Calculated properties

r2SCAN-L gives Ge4SeS3 (Pm) (remark: doubtful: it includes the strain energy of another functional's geometry) a ΔE_mix vs. Pnma GeSe and Pnma GeS of 4.242 meV/atom.

HSE06 predicts that Ge4Se3S (Pm) (remark: doubtful: it includes the strain energy of another functional's geometry) has a ΔE_mix vs. Pnma GeSe and Pnma GeS of 4.496 meV/atom.